First-principles data

According to r2SCAN, In$_3$Pd$_4$Ti [No. 123] has an E$_f$ of -0.58 eV per atom. At the r2SCAN level, Nb$_{13}$W$_3$ [No. 38] shows an E$_f$ of -0.01 eV per atom. According to r2SCAN, Na6GaF12 [R-3] has an E$_f$ of -2.50 eV per atom. According to r²SCAN+rVV10, Ag$_2$Cs$_2$NpTe$_4$ [No. 12] has an E$_f$ of -0.97 eV per atom. According to r2SCAN, FeNi$_4$Zn$_5$ [No. 123] has an E$_f$ of -0.19 eV per atom. According to r2SCAN, Cu$_4$MgSc$_2$Y [No. 166] has an E$_f$ of -0.19 eV per atom. At the r²SCAN+rVV10 level, AgGa$_2$Se$_4$ [No. 82] shows an E$_f$ of -0.46 eV per atom. At the r2SCAN level, Pd2PtB [Pmmn] shows an E$_f$ of -0.24 eV per atom.